Relaxed structures from a DFT study of these cases:
- an O vacancy with added S near the interface of amorphous HfO2 on amorphous In2O3
- an O vacancy near the interface of amorphous HfO2 on amorphous In2O3

They can include metastable forms and reference structures, such as a clean host or a free molecule. Learned potentials proposed many of the starting structures, and made any amorphous part.

A periodic cell (Hf40In52O157S, charge +3, net moment 1 μB), relaxed in r2SCAN:
250
Lattice="11 0 0 0 11 0 0 0 26.2338" pbc="T T T"
Hf 7.723 8.107 0.24
O 9.534 7.152 0.288
O 5.804 9.426 0.29
O 10.959 4.509 0.358
Hf 5.689 5.389 0.361
In 1.812 5.595 0.452
O 3.952 6.326 0.477
O 1.004 0.812 0.584
In 9.786 0.204 0.668
O 7.676 0.879 0.746
O 2.657 3.616 1.006
O 2.703 9.637 1.125
In 4.204 8.221 1.244
In 5.682 0.299 1.418
In 0.667 2.867 1.445
O 3.724 1.218 1.595
O 6.579 7.071 1.599
O 8.655 9.369 1.655
In 10.75 8.28 1.858
O 9.828 1.932 1.972
In 7.857 2.842 2.038
O 1.514 7.121 1.987
O 5.55 4.578 2.165
In 2.063 0.125 2.467
O 6.026 1.987 2.648
In 4.138 3.042 2.668
O 0.851 4.625 2.885
O 0.2 10.089 3.062
O 8.136 4.689 3.16
O 4.309 7.445 3.287
O 5.644 10.174 3.306
O 1.227 1.858 3.358
In 7.565 9.26 3.381
In 6.264 6.101 3.468
In 10.082 5.365 3.613
In 2.366 6.362 3.674
O 10.038 7.479 3.74
In 10.144 1.374 4.044
O 8.14 1.998 4.082
O 3.372 4.504 4.118
O 7.164 7.645 4.528
O 2.667 10.505 4.536
In 6.285 0.96 4.607
O 4.201 2.025 4.631
In 1.484 3.527 4.621
In 4.268 9.034 4.744
O 10.307 3.368 4.958
In 0.782 9.503 5.008
O 7.989 10.503 4.965
In 7.986 3.769 5.211
O 2.279 7.942 5.165
O 6.182 5.165 5.411
O 1.048 5.538 5.454
O 9.093 5.515 5.644
In 8.964 7.542 5.643
O 10.656 0.348 5.789
In 4.646 3.744 5.773
In 3.15 0.877 6.135
O 6.539 2.562 6.164
O 5.11 10.856 6.181
O 1.716 2.58 6.495
O 4.747 8.08 6.564
O 10.595 8.708 6.578
In 10.594 4.613 6.814
In 2.269 6.628 6.811
In 8.953 10.334 6.792
O 3.862 5.268 7.089
In 5.715 6.349 7.184
O 7.879 8.419 7.254
O 4.108 2.419 7.492
In 0.222 1.483 7.586
O 1.888 10.893 7.663
O 9.692 2.978 7.806
In 5.775 9.529 7.768
In 5.966 1.576 7.901
O 7.407 0.052 8.123
O 1.217 5.05 8.16
O 9.495 5.807 8.337
In 2.688 3.626 8.403
O 1.825 7.569 8.64
In 0.572 9.333 8.589
O 10.093 10.9 8.562
O 6.922 5.292 8.651
In 8.091 7.241 9.02
O 5.96 7.83 9.034
O 4.729 0.067 9.075
O 1.397 2.148 9.358
In 8.786 3.986 9.449
In 0.153 6.291 9.525
In 2.716 0.445 9.639
O 6.438 2.537 9.715
O 10.054 8.161 9.712
O 3.851 4.721 9.823
In 8.57 0.25 9.995
In 3.031 6.533 10.199
In 5.831 4.492 10.254
O 1.381 10.072 10.442
O 9.259 2.141 10.666
O 10.428 4.718 10.666
In 5.531 1.011 10.941
O 3.802 8.263 10.931
O 6.799 10.33 10.857
In 0.308 2.77 11.126
In 5.856 8.471 11.064
O 7.785 7.465 11.182
O 3.576 1.399 11.374
O 7.605 4.501 11.434
O 1.224 6.891 11.372
O 1.883 3.996 11.807
In 9.683 8.33 11.765
O 5.473 6.062 11.949
O 9.168 10.382 11.886
In 2.042 8.847 11.967
In 8.303 2.825 12.549
O 6.741 1.432 12.552
In 0.377 5.366 12.726
O 0.846 1.452 12.846
S 4.143 6.272 12.809
In 7.618 6.103 12.871
In 2.814 2.509 13
O 10.225 3.658 13.078
O 6.031 8.869 13.148
O 9.579 6.811 13.249
O 0.24 8.959 13.17
In 7.345 10.52 13.201
O 3.286 9.272 13.549
In 10.44 10.902 13.469
O 4.06 4.964 13.751
O 9.191 1.53 14.06
O 7.214 3.602 14.341
O 1.623 3.782 14.417
O 8.94 9.463 14.549
O 3.723 1.246 14.576
O 6.415 6.225 14.63
O 0.81 6.346 14.629
Hf 0.09 2.567 14.686
Hf 4.78 8.319 14.681
In 2.356 10.606 14.832
Hf 10.542 7.985 15.061
O 6.932 0.376 15.172
O 0.512 0.486 15.244
Hf 5.518 4.316 15.168
Hf 2.379 5.378 15.531
O 1.307 8.828 15.579
Hf 8.012 2.171 15.728
O 9.682 3.565 15.745
O 6.455 8.584 15.811
O 3.501 7.098 15.89
O 3.689 3.835 16.02
O 3.999 9.798 16.028
Hf 5.007 0.686 16.21
O 9.149 6.474 16.164
O 5.997 2.587 16.408
Hf 8.142 10.012 16.476
O 9.202 0.779 16.627
Hf 7.203 6.878 16.587
O 0.928 2.419 16.689
O 10.061 9.174 16.834
O 5.843 5.296 16.872
Hf 2.357 8.486 17.248
Hf 9.422 4.723 17.338
O 1.786 5.043 17.344
Hf 0.151 0.743 17.472
O 6.319 10.757 17.508
O 3.692 1.149 17.632
O 8.139 3.171 17.621
Hf 2.634 3.048 17.718
O 7.887 8.348 17.81
O 1.579 10.329 17.803
O 0.787 7.45 18.027
Hf 6.385 3.915 18.228
O 7.747 5.6 18.338
O 4.485 3.413 18.602
O 10.681 4.468 18.779
Hf 10.031 8.594 18.849
O 8.579 10.342 18.805
O 1.543 1.595 18.998
O 3.257 8.996 19.046
O 10.111 1.574 19.062
Hf 6.637 9.663 19.132
O 5.888 7.81 19.303
Hf 2.979 0.079 19.386
Hf 1.273 5.824 19.364
O 3.206 6.259 19.534
O 2.175 3.862 19.62
O 9.073 7.251 19.943
O 4.989 10.617 19.963
Hf 0.268 2.916 20.155
O 6.171 4.468 20.196
O 10.595 9.929 20.228
Hf 7.181 6.43 20.295
Hf 8.97 0.592 20.436
O 0.511 7.439 20.54
Hf 4.063 7.693 20.461
O 7.22 1.804 20.573
Hf 4.131 3.614 20.571
O 3.728 1.649 20.772
O 7.25 10.232 21.047
O 0.338 4.898 21.161
O 2.001 10.695 21.199
O 8.491 5.11 21.288
O 9.602 2.472 21.372
O 5.493 6.717 21.488
Hf 5.666 0.742 21.568
Hf 0.887 9.072 21.726
Hf 9.947 6.505 21.844
Hf 7.488 3.482 21.866
O 1.138 2.437 21.968
O 3.23 4.696 21.979
O 7.821 7.553 22.038
O 2.803 8.061 21.991
O 5.404 2.81 22.19
O 9.351 0.1 22.376
O 10.04 8.502 22.621
O 4.277 10.911 22.747
Hf 2.492 1.034 22.825
Hf 8.08 9.537 22.898
Hf 1.354 4.41 23
O 0.733 6.462 23.119
O 6.461 4.805 23.166
Hf 10.238 1.753 23.321
Hf 6.438 6.828 23.401
O 6.807 0.335 23.509
O 8.234 2.822 23.581
Hf 4.459 4.373 23.637
O 6.162 8.857 23.618
O 0.821 0.573 23.819
O 3.003 2.796 23.806
O 1.184 9.025 23.809
O 9.315 6.241 23.901
O 4.529 6.427 23.909
O 10.791 3.626 23.971
Hf 2.62 7.294 23.973
O 2.503 5.197 24.508
Hf 5.017 10.281 24.553
Hf 10.479 7.854 24.688
O 8.582 8.972 24.792
O 3.127 0.403 24.865
O 9.341 1.109 25.047
O 3.528 8.872 24.961
Hf 7.401 1.748 25.114
In 9.381 4.667 25.279
O 6.905 6.543 25.385
O 4.99 3.828 25.514
O 5.464 1.083 25.593
O 1.274 7.322 25.574
Hf 1.749 10.088 25.557
In 3.518 2.21 25.881
O 7.753 3.641 26.221
O 10.858 9.474 26.221

A periodic cell (Hf40In52O157S, charge +2), relaxed in r2SCAN:
250
Lattice="11 0 0 0 11 0 0 0 26.2338" pbc="T T T"
O 10.868 9.477 0.023
Hf 7.699 8.157 0.249
O 5.845 9.46 0.242
O 9.516 7.14 0.277
O 10.992 4.544 0.392
Hf 5.584 5.476 0.376
In 1.815 5.667 0.539
O 3.901 6.462 0.541
O 1.04 0.805 0.592
In 9.823 0.225 0.672
O 7.714 0.868 0.752
O 2.678 3.656 1.019
O 2.798 9.624 1.165
In 5.715 0.307 1.412
In 0.707 2.892 1.468
In 4.366 8.278 1.496
O 3.743 1.232 1.593
O 6.483 7.194 1.682
O 8.649 9.314 1.709
In 10.708 8.275 1.916
O 9.857 1.962 1.963
In 7.869 2.845 2.052
O 1.496 7.16 2.083
O 5.527 4.612 2.155
In 2.092 0.118 2.489
O 6.036 1.983 2.664
In 4.146 3.037 2.683
O 0.865 4.672 2.946
O 0.177 10.131 3.039
O 8.121 4.688 3.116
O 5.609 10.06 3.21
O 1.282 1.881 3.341
In 7.532 9.128 3.433
In 6.311 6.029 3.548
O 4.302 7.381 3.466
In 10.04 5.354 3.617
In 2.317 6.348 3.791
O 10.088 7.481 3.842
In 10.169 1.4 4.023
O 8.146 2.001 4.099
O 3.396 4.44 4.146
O 2.612 10.453 4.525
In 6.259 0.886 4.607
O 4.215 1.916 4.644
O 7.242 7.535 4.632
In 1.49 3.524 4.67
In 4.214 8.946 4.932
O 7.889 10.491 4.927
O 10.364 3.341 4.959
In 0.711 9.46 4.974
In 8.008 3.668 5.347
O 2.234 7.948 5.263
O 6.193 5.039 5.465
O 9.108 5.402 5.572
O 1.206 5.507 5.605
O 10.599 0.387 5.771
In 4.657 3.63 5.784
In 9.017 7.405 5.892
In 3.09 0.79 6.12
O 6.501 2.42 6.206
O 5.014 10.603 6.182
O 1.734 2.547 6.512
O 10.484 8.844 6.537
O 4.62 7.82 6.742
In 8.883 10.348 6.741
In 10.659 4.693 6.884
In 2.429 6.681 6.986
O 3.89 5.071 7.174
O 7.816 8.438 7.327
In 5.732 6.11 7.399
O 4.052 2.186 7.545
In 0.155 1.513 7.559
O 1.793 10.909 7.648
O 9.645 3.044 7.739
O 9.855 6.4 7.864
In 5.806 9.306 7.908
In 5.887 1.416 7.958
O 7.333 10.981 8.034
O 1.334 5.015 8.331
In 2.784 3.581 8.42
O 7.354 5.249 8.406
O 1.629 7.696 8.592
In 0.436 9.371 8.577
O 9.991 10.942 8.564
In 8.177 7.148 9.033
O 6.009 7.502 9.082
O 4.643 10.793 9.136
O 1.378 2.166 9.354
In 8.429 3.748 9.398
In 2.673 0.47 9.55
In 0.195 6.352 9.503
O 6.743 2.336 9.588
O 4.181 4.312 9.916
O 9.967 8.161 9.86
In 8.357 0.233 9.973
O 10.104 4.748 10.364
O 6.835 9.765 10.409
O 1.402 10.086 10.442
O 9.335 2.033 10.651
O 3.752 7.705 10.87
In 0.224 2.983 10.965
In 3.093 5.708 10.956
In 5.49 3.158 11.085
O 3.807 1.456 11.204
In 5.805 7.998 11.156
In 5.311 10.993 11.207
O 1.198 6.719 11.433
O 7.739 7.178 11.382
O 7.361 4.196 11.477
O 1.888 4.074 11.699
In 2.054 8.658 11.768
In 9.552 8.315 11.861
O 9.079 10.372 11.892
O 6.845 1.139 12.081
In 8.349 2.584 12.472
O 0.881 1.633 12.749
In 8.054 5.63 12.826
O 5.663 9.578 12.86
In 2.898 2.469 12.969
O 10.134 3.808 12.999
In 0.466 5.427 12.962
O 4.829 3.228 13.097
O 0.245 8.975 13.107
O 4.914 7.157 13.219
In 10.593 10.962 13.243
S 4.09 5.768 13.32
O 9.73 6.781 13.296
In 7.472 10.508 13.343
O 3.102 9.411 13.387
O 9.289 1.481 14.014
O 7.333 3.282 14.238
O 1.604 3.962 14.3
O 6.848 5.8 14.476
O 3.657 1.174 14.605
Hf 0.109 2.649 14.623
Hf 4.637 8.641 14.567
O 8.967 9.44 14.56
Hf 5.565 4.126 14.791
O 0.833 6.42 14.829
In 2.256 10.641 14.808
Hf 10.536 8.027 15.11
O 6.954 0.415 15.162
O 0.468 0.581 15.163
O 6.482 8.537 15.328
Hf 2.513 5.521 15.551
O 1.255 8.948 15.634
O 9.701 3.573 15.745
Hf 8.049 2.159 15.77
O 3.68 3.863 15.858
O 3.507 7.315 15.891
O 9.171 6.495 16.136
O 3.91 9.903 16.079
Hf 4.964 0.779 16.218
O 5.989 2.624 16.337
Hf 7.146 6.846 16.305
Hf 8.12 9.986 16.471
O 0.976 2.501 16.588
O 5.748 5.365 16.628
O 9.226 0.737 16.651
O 9.957 9.032 16.902
Hf 9.385 4.796 17.314
Hf 2.399 8.589 17.262
Hf 0.169 0.86 17.442
O 1.935 5.139 17.385
O 6.304 10.811 17.454
O 3.679 1.221 17.642
O 8.081 3.253 17.586
O 7.463 8.387 17.598
Hf 2.637 3.142 17.675
O 1.492 10.384 17.877
Hf 6.291 4.074 18.037
O 0.873 7.503 18.061
O 7.666 5.696 18.216
O 4.45 3.511 18.548
O 10.701 4.538 18.72
O 8.589 10.241 18.803
O 1.534 1.699 18.949
Hf 10.198 8.64 18.941
O 10.103 1.613 19.035
O 3.262 9.051 19.086
Hf 6.608 9.698 19.091
Hf 2.971 0.158 19.403
Hf 1.307 5.873 19.367
O 5.857 7.9 19.456
O 2.17 3.921 19.622
O 3.239 6.281 19.625
O 9.062 7.317 19.845
O 4.989 10.728 19.917
Hf 0.261 2.984 20.14
O 6.174 4.526 20.092
Hf 7.166 6.465 20.241
O 10.607 10.025 20.318
Hf 8.971 0.598 20.42
Hf 4.14 3.708 20.539
O 0.495 7.543 20.549
Hf 4.072 7.729 20.544
O 7.24 1.823 20.586
O 3.717 1.732 20.748
O 7.234 10.265 21.028
O 0.329 4.975 21.142
O 2.023 10.746 21.205
O 9.613 2.511 21.34
O 8.488 5.166 21.253
Hf 5.663 0.798 21.539
O 5.494 6.674 21.531
Hf 7.495 3.517 21.829
Hf 9.921 6.574 21.848
Hf 0.9 9.149 21.805
O 1.141 2.516 21.958
O 3.223 4.723 21.994
O 7.831 7.588 22.002
O 5.409 2.878 22.138
O 2.787 8.1 22.053
O 9.306 0.157 22.372
O 10.03 8.559 22.646
O 4.282 10.977 22.74
Hf 2.496 1.097 22.83
Hf 8.049 9.584 22.892
Hf 1.337 4.471 23.008
O 0.688 6.503 23.148
O 6.493 4.806 23.193
Hf 10.231 1.801 23.298
Hf 6.499 6.822 23.413
O 6.803 0.329 23.516
O 8.213 2.781 23.518
Hf 4.47 4.406 23.635
O 6.15 8.855 23.593
O 0.808 0.596 23.735
O 3.023 2.829 23.828
O 9.251 6.289 23.89
O 1.171 9.05 23.866
O 10.763 3.684 23.97
O 4.572 6.442 23.971
Hf 2.639 7.32 24.028
O 2.5 5.236 24.512
Hf 5.029 10.307 24.543
Hf 10.469 7.894 24.71
O 8.562 9.002 24.806
O 3.113 0.422 24.877
O 3.54 8.915 24.924
O 9.377 1.131 25.042
Hf 7.44 1.767 25.117
In 9.401 4.755 25.336
O 6.894 6.56 25.446
O 4.976 3.891 25.533
O 5.483 1.124 25.592
O 1.276 7.355 25.609
Hf 1.806 10.063 25.632
In 3.537 2.233 25.892
O 7.83 3.6 26.199

A periodic cell (Hf40In52O157S, charge +1, net moment 1 μB), relaxed in r2SCAN:
250
Lattice="11 0 0 0 11 0 0 0 26.2338" pbc="T T T"
Hf 7.709 8.11 0.229
Hf 5.69 5.394 0.342
O 9.523 7.148 0.277
O 5.788 9.421 0.294
O 10.944 4.533 0.386
In 1.814 5.607 0.472
O 3.953 6.33 0.484
O 0.996 0.828 0.584
In 9.777 0.214 0.672
O 7.673 0.886 0.748
O 2.659 3.624 1.001
O 2.702 9.663 1.113
In 4.175 8.224 1.258
In 5.679 0.302 1.415
In 0.674 2.878 1.443
O 3.727 1.234 1.6
O 6.588 7.055 1.59
O 8.647 9.374 1.641
In 10.765 8.278 1.846
O 9.827 1.95 1.975
O 1.56 7.153 1.994
In 7.855 2.864 2.052
O 5.577 4.565 2.143
In 2.061 0.139 2.462
O 6.045 1.979 2.651
In 4.159 3.047 2.671
O 0.903 4.654 2.877
O 0.213 10.083 3.049
O 8.149 4.697 3.173
O 1.244 1.887 3.344
O 4.323 7.459 3.294
O 5.637 10.184 3.291
In 7.55 9.275 3.358
In 6.285 6.084 3.458
In 10.102 5.335 3.596
In 2.374 6.386 3.708
O 10.02 7.437 3.672
In 10.164 1.431 4.052
O 8.158 2.043 4.107
O 3.428 4.515 4.11
O 7.153 7.658 4.497
O 2.675 10.547 4.522
In 6.304 0.969 4.615
O 4.247 2.03 4.63
In 1.537 3.552 4.624
In 4.273 9.053 4.76
O 10.357 3.431 4.92
O 7.988 10.52 4.939
In 0.803 9.55 5.013
O 2.297 7.992 5.162
In 8.037 3.787 5.285
O 6.237 5.157 5.396
O 1.177 5.574 5.46
In 8.963 7.553 5.581
O 9.153 5.536 5.666
O 10.664 0.395 5.774
In 4.7 3.745 5.782
In 3.174 0.886 6.144
O 5.109 10.786 6.141
O 6.582 2.541 6.191
O 1.756 2.575 6.466
O 10.506 8.771 6.46
O 4.697 8.031 6.57
In 10.712 4.712 6.827
In 8.952 10.333 6.775
In 2.442 6.687 6.865
O 3.977 5.242 7.121
In 5.795 6.371 7.207
O 7.857 8.355 7.202
O 4.149 2.382 7.451
In 0.262 1.507 7.589
O 9.771 3.025 7.716
O 1.884 10.923 7.651
In 5.755 9.492 7.802
In 5.989 1.542 7.922
O 1.374 5.057 8.121
O 7.395 10.975 8.107
In 2.8 3.636 8.44
O 9.715 5.824 8.411
O 7.112 5.279 8.465
O 1.722 7.704 8.476
O 10.076 10.949 8.532
In 0.544 9.379 8.591
O 4.709 0.03 9.027
In 8.224 7.236 8.99
O 5.994 7.78 8.987
O 1.464 2.148 9.366
In 9.113 3.973 9.479
In 0.462 6.346 9.553
O 10.063 8.235 9.616
In 2.718 0.417 9.667
O 6.593 2.344 9.732
O 4.12 4.267 9.885
In 8.522 0.19 10.028
In 6.151 4.41 10.094
O 1.476 9.975 10.462
O 9.429 2.038 10.649
O 10.741 4.648 10.607
O 6.701 10.116 10.831
In 5.532 0.886 10.957
O 3.65 7.572 11.039
O 7.92 7.456 11.109
In 5.778 8.103 11.071
In 0.457 2.739 11.191
O 7.931 4.399 11.287
O 3.59 1.289 11.399
O 5.757 5.941 11.534
O 0.749 7.03 11.531
In 3.737 5.234 11.657
In 9.833 8.226 11.72
O 9.178 10.282 11.85
O 2.016 4.04 11.878
In 2.073 8.668 11.984
O 6.908 1.244 12.443
In 8.368 2.729 12.492
In 7.577 6.043 12.715
In 0.29 5.414 12.848
O 0.941 1.456 12.896
O 10.282 3.623 13.031
In 2.996 2.47 13.092
O 5.92 8.723 13.118
In 7.31 10.304 13.132
O 4.604 3.818 13.173
O 9.492 6.8 13.305
O 0.242 9.001 13.262
O 3.325 9.565 13.426
In 10.407 10.906 13.432
S 3.229 6.697 13.478
O 9.245 1.531 14.06
O 7.304 3.503 14.271
O 1.59 3.897 14.417
O 6.45 6.08 14.518
O 8.834 9.457 14.535
O 3.646 1.234 14.706
Hf 0.128 2.59 14.675
Hf 4.618 8.424 14.687
In 2.248 10.614 14.81
Hf 5.505 4.224 14.891
O 0.56 6.284 14.881
O 6.876 0.355 15.137
Hf 10.469 7.993 15.069
O 0.435 0.495 15.266
Hf 2.303 5.473 15.611
O 1.274 8.826 15.608
Hf 7.988 2.146 15.684
O 6.356 8.551 15.743
O 9.699 3.539 15.759
O 3.635 3.962 15.972
O 3.9 9.838 16.052
Hf 4.959 0.703 16.213
O 9.065 6.465 16.18
O 3.446 7.188 16.177
O 5.94 2.597 16.317
Hf 8.056 10 16.438
Hf 7.101 6.841 16.476
O 9.138 0.746 16.642
O 0.945 2.427 16.67
O 5.763 5.309 16.753
O 9.981 9.155 16.818
Hf 9.372 4.734 17.306
Hf 2.291 8.512 17.301
O 1.723 5.052 17.427
Hf 0.106 0.777 17.451
O 6.272 10.739 17.497
O 8.061 3.199 17.558
O 3.668 1.175 17.671
Hf 2.609 3.099 17.695
O 7.774 8.344 17.776
O 1.504 10.376 17.846
Hf 6.29 3.973 18.092
O 0.714 7.473 18.089
O 7.658 5.616 18.301
O 4.43 3.434 18.591
O 10.603 4.473 18.801
Hf 9.944 8.601 18.818
O 8.53 10.321 18.825
O 1.493 1.636 19.002
O 10.058 1.579 19.061
O 3.185 9.025 19.122
Hf 6.59 9.663 19.121
Hf 2.928 0.119 19.38
Hf 1.213 5.827 19.388
O 5.827 7.831 19.355
O 2.134 3.872 19.644
O 3.155 6.255 19.578
O 9.051 7.216 19.916
O 4.956 10.669 19.941
Hf 0.224 2.926 20.146
O 6.14 4.46 20.144
Hf 7.14 6.409 20.239
O 10.542 9.907 20.234
Hf 8.939 0.581 20.437
Hf 4.021 7.687 20.483
O 7.2 1.789 20.602
Hf 4.099 3.646 20.557
O 0.49 7.42 20.61
O 3.683 1.677 20.79
O 7.2 10.233 21.058
O 0.288 4.897 21.19
O 1.95 10.723 21.217
O 8.439 5.122 21.294
O 9.57 2.475 21.374
Hf 5.623 0.754 21.545
O 5.462 6.668 21.49
Hf 0.847 9.084 21.723
Hf 7.452 3.482 21.849
Hf 9.904 6.513 21.841
O 1.087 2.444 21.991
O 3.19 4.7 21.994
O 7.791 7.572 22.012
O 2.777 8.071 22.024
O 5.372 2.828 22.179
O 9.327 0.101 22.382
O 10.009 8.506 22.63
O 4.256 10.915 22.748
Hf 2.464 1.044 22.822
Hf 8.047 9.538 22.892
Hf 1.318 4.416 23.015
O 6.442 4.79 23.191
O 0.685 6.455 23.168
Hf 10.217 1.763 23.311
Hf 6.427 6.816 23.369
O 6.788 0.323 23.536
O 8.204 2.806 23.564
Hf 4.434 4.378 23.633
O 6.138 8.845 23.626
O 0.802 0.579 23.837
O 2.978 2.802 23.815
O 1.152 9.027 23.815
O 9.264 6.249 23.898
O 4.513 6.429 23.917
O 10.759 3.63 24.001
Hf 2.601 7.297 23.983
O 2.481 5.202 24.523
Hf 5.005 10.286 24.549
Hf 10.463 7.852 24.681
O 8.569 8.98 24.792
O 3.116 0.41 24.866
O 3.506 8.88 24.957
O 9.332 1.121 25.053
Hf 7.392 1.748 25.108
In 9.369 4.695 25.298
O 6.891 6.553 25.371
O 4.976 3.829 25.51
Hf 1.732 10.098 25.544
O 5.453 1.086 25.601
O 1.26 7.336 25.594
In 3.512 2.216 25.88
O 7.745 3.654 26.226
O 10.847 9.483 26.227

A periodic cell (Hf40In52O157S), relaxed in r2SCAN:
250
Lattice="11 0 0 0 11 0 0 0 26.2338" pbc="T T T"
O 10.856 9.472 -0.003
Hf 7.72 8.114 0.213
Hf 5.659 5.409 0.33
O 9.524 7.132 0.265
O 5.811 9.441 0.265
O 10.955 4.526 0.385
In 1.812 5.611 0.482
O 3.934 6.354 0.487
O 1.011 0.812 0.592
In 9.792 0.211 0.664
O 7.683 0.877 0.744
O 2.664 3.623 1.005
O 2.725 9.641 1.127
In 4.244 8.239 1.275
In 5.687 0.317 1.401
In 0.678 2.872 1.461
O 3.729 1.232 1.6
O 6.545 7.113 1.583
O 8.672 9.362 1.631
In 10.768 8.282 1.863
O 9.836 1.934 1.975
In 7.873 2.875 2.034
O 1.527 7.122 2.017
O 5.574 4.598 2.138
In 2.072 0.13 2.472
O 6.046 2.007 2.624
In 4.159 3.063 2.665
O 0.901 4.612 2.887
O 8.17 4.725 3.146
O 0.238 10.066 3.078
O 4.33 7.47 3.303
O 5.66 10.185 3.252
O 1.234 1.866 3.358
In 6.291 6.124 3.449
In 7.574 9.289 3.351
In 10.132 5.335 3.623
In 2.38 6.395 3.725
O 10.034 7.432 3.683
In 10.15 1.414 4.07
O 8.156 2.07 4.074
O 3.408 4.534 4.102
O 7.199 7.674 4.497
O 2.704 10.554 4.527
In 6.304 1.002 4.589
O 4.234 2.068 4.616
In 1.538 3.522 4.646
In 4.298 9.077 4.757
O 10.349 3.411 4.944
O 8.047 10.568 4.884
In 0.858 9.569 5.055
In 8.02 3.829 5.233
O 2.323 7.974 5.191
O 6.239 5.202 5.372
O 1.137 5.548 5.461
In 9.011 7.556 5.593
O 9.164 5.534 5.683
O 10.684 0.392 5.796
In 4.685 3.805 5.766
O 6.586 2.595 6.135
O 5.144 10.828 6.068
In 3.219 0.885 6.183
O 1.75 2.517 6.484
O 4.794 8.132 6.545
O 10.57 8.76 6.483
In 8.965 10.353 6.746
In 10.69 4.645 6.858
In 2.388 6.635 6.876
O 3.998 5.323 7.086
In 5.795 6.434 7.191
O 7.98 8.403 7.223
O 4.178 2.474 7.404
In 0.303 1.431 7.663
O 1.924 10.818 7.653
O 9.808 2.971 7.805
In 5.788 9.582 7.8
In 6.037 1.664 7.897
O 7.425 0.081 8.028
O 1.377 4.978 8.125
O 9.721 5.786 8.439
In 2.743 3.493 8.502
O 7.092 5.306 8.472
O 1.715 7.654 8.501
O 10.053 10.876 8.546
In 0.495 9.303 8.583
O 4.774 0.177 8.884
O 6.073 7.834 8.924
In 8.228 7.221 9.001
O 1.481 2.001 9.405
In 9.056 3.996 9.51
In 0.534 6.267 9.608
O 6.563 2.489 9.717
In 2.829 10.995 9.749
O 10.172 8.034 9.758
O 3.998 4.375 9.866
In 8.515 0.254 9.998
In 6.025 4.537 10.097
O 1.144 10.006 10.508
O 9.378 2.092 10.65
O 3.774 9.108 10.624
O 10.722 4.665 10.686
O 6.753 10.236 10.715
In 5.537 0.962 10.893
In 5.663 8.332 10.983
O 7.827 7.598 11.1
In 0.435 2.65 11.169
O 7.821 4.479 11.297
O 3.583 1.163 11.36
O 5.533 6.163 11.393
O 1.602 6.644 11.513
In 3.498 5.278 11.646
In 9.721 8.35 11.749
In 2.136 8.691 11.841
O 2.016 3.839 11.891
O 9.137 10.371 11.871
O 6.874 1.295 12.419
In 8.324 2.783 12.513
In 7.514 6.161 12.607
In 0.317 5.36 12.828
O 0.93 1.409 12.912
In 3.042 2.343 13.023
O 10.257 3.586 13.02
O 4.687 3.629 13.055
O 9.582 6.766 13.144
O 5.88 8.825 13.124
In 7.279 10.385 13.143
O 0.249 8.941 13.174
In 10.426 10.892 13.432
O 3.176 9.296 13.542
S 3.873 6.247 13.814
O 9.22 1.511 14.06
O 7.259 3.453 14.272
O 1.519 3.942 14.426
O 6.753 6.009 14.504
O 8.849 9.417 14.512
O 3.633 1.14 14.667
Hf 0.115 2.579 14.662
O 0.674 6.362 14.749
Hf 4.604 8.428 14.725
Hf 5.447 4.248 14.783
In 2.227 10.562 14.846
Hf 10.491 7.982 15.045
O 6.863 0.346 15.131
O 0.42 0.474 15.273
Hf 2.314 5.485 15.614
O 1.222 8.829 15.647
Hf 7.962 2.152 15.68
O 6.373 8.523 15.746
O 9.682 3.534 15.757
O 3.591 3.896 15.973
O 3.886 9.844 16.097
Hf 4.939 0.709 16.22
O 9.186 6.479 16.196
O 5.901 2.604 16.305
O 3.384 7.226 16.311
Hf 7.164 6.814 16.406
Hf 8.054 9.992 16.423
O 9.113 0.744 16.645
O 0.915 2.412 16.67
O 5.739 5.357 16.667
O 9.982 9.197 16.819
Hf 9.379 4.717 17.312
Hf 0.077 0.762 17.448
O 1.701 5.049 17.449
Hf 2.248 8.507 17.355
O 8.024 3.211 17.549
O 6.263 10.726 17.477
O 3.653 1.184 17.674
Hf 2.58 3.104 17.68
O 7.795 8.334 17.775
O 1.503 10.399 17.858
Hf 6.237 4.006 18.01
O 0.67 7.467 18.131
O 7.644 5.627 18.244
O 4.402 3.46 18.578
O 10.585 4.449 18.825
Hf 9.894 8.593 18.786
O 8.505 10.326 18.829
O 1.471 1.633 19.012
O 10.04 1.569 19.065
Hf 6.574 9.663 19.11
O 3.147 9.015 19.18
Hf 2.907 0.127 19.378
Hf 1.204 5.808 19.403
O 5.822 7.834 19.374
O 3.153 6.225 19.609
O 2.118 3.861 19.666
O 9.072 7.167 19.903
O 4.947 10.687 19.912
O 6.144 4.458 20.097
Hf 0.217 2.911 20.154
Hf 7.143 6.393 20.206
O 10.525 9.87 20.223
Hf 8.925 0.574 20.437
Hf 4.088 3.663 20.543
Hf 4.021 7.663 20.5
O 7.196 1.776 20.607
O 0.52 7.383 20.665
O 3.676 1.686 20.782
O 7.176 10.228 21.057
O 0.276 4.88 21.212
O 1.936 10.727 21.226
O 8.421 5.119 21.299
O 9.561 2.468 21.375
Hf 5.602 0.759 21.521
O 5.474 6.63 21.493
Hf 0.843 9.073 21.717
Hf 7.446 3.471 21.839
Hf 9.901 6.503 21.841
O 1.075 2.434 22.01
O 3.181 4.694 22.007
O 7.793 7.577 21.988
O 2.792 8.056 22.046
O 5.365 2.835 22.16
O 9.327 0.089 22.378
O 10.014 8.497 22.632
O 4.256 10.913 22.741
Hf 2.454 1.033 22.831
Hf 8.04 9.53 22.882
Hf 1.311 4.409 23.031
O 6.45 4.763 23.211
O 0.661 6.435 23.215
Hf 10.215 1.756 23.308
Hf 6.459 6.789 23.359
O 6.791 0.3 23.547
O 8.196 2.774 23.545
Hf 4.436 4.367 23.631
O 6.143 8.819 23.624
O 0.798 0.572 23.847
O 2.977 2.792 23.825
O 1.16 9.018 23.814
O 9.226 6.252 23.89
O 4.536 6.413 23.931
O 10.742 3.625 24.008
Hf 2.618 7.288 23.995
O 2.486 5.196 24.532
Hf 5.019 10.281 24.539
Hf 10.473 7.843 24.676
O 8.578 8.981 24.785
O 3.12 0.391 24.869
O 3.523 8.87 24.955
O 9.338 1.11 25.05
Hf 7.399 1.736 25.102
In 9.372 4.713 25.308
O 6.895 6.546 25.381
O 4.965 3.832 25.519
O 5.452 1.096 25.59
O 1.276 7.352 25.606
Hf 1.75 10.068 25.558
In 3.504 2.204 25.883
O 7.763 3.639 26.211
